Compound	Space group	System	Theory	Remark	Result
TiMo$_3$Se$_2$Te$_6$	P3m1, #156	neutral Se monovacancy (next to 3 Mo), 36-atom supercell, referenced to the pure elements	PET-OMAD-S (machine-learned potential)	doubtful: it includes the strain energy of another functional's geometry	defect formation energy 3.13 eV
Ir2CoGa4	R-3m	-	DFT-r2SCAN	-	lattice parameter a 4.186 Å; unit cell dimension c 20.09 Å
Hf6CN5	Cmmm	(010) surface, 13.6 Å film	TASK	-	work function φ 1.07 eV
Co5Al6	C2/m	Pt substituting for Co (14-fold site), 1 in 15	HISS	-	N(E) within ~0.4 eV of E$_F$ 0.230 states/eV per atom
Mn$_4$Ir$_2$Co$_4$NiPdGa$_4$	I-42m, #121	-	DFT-PBEsol	-	total magnetic moment per atom 1.12 μB per atom
ordered Ga$_{0.4}$Al$_{0.6}$P	Cm, #8	-	SCAN	-	calculated band-gap energy 1.90 eV
B2 TiRu	Pm-3m, #221	Ru-site Nb, 1 out of 16	SevenNet-l3i5 (machine-learned potential)	-	ΔE$_{sub}$ 1.89 eV
ordered In$_{0.4}$Ga$_{0.6}$Sb	F222, #22	Sb-site S (next to 4 Ga and 2 Sb), 1 out of 15	DFT-r2SCAN	-	N(E) within ~0.4 eV of E$_F$ 0.380 states/eV per atom
delta-WN	-	N-site Se, 1 out of 18	DFT-PBEsol	-	N(E) within ~0.4 eV of E$_F$ 0.503 states/eV per atom
BaTiO$_3$ (barium titanium oxide)	C2/c, #15	(001) face, thickness t = 11.9 Å	DFT (LDA)	-	VBM depth below vacuum 5.41 eV
WTi3O8	Immm	-	DFT-HSE06	-	calculated band-gap energy 0.00 eV
Li$_4$CdP$_2$ (lithium cadmium phosphide)	R-3m, #166	neutral P antisite on the Cd site, simulation box of 28 atoms	WC	-	net spin magnetic moment per cell 0.997 μ_B; maximum local spin moment 0.111 μ_B